Simulation summary

At the PBEsol level, BaCa3S4 [Cmmm] (remark: doubtful) shows a mean electron effective mass of 0.42 electron masses.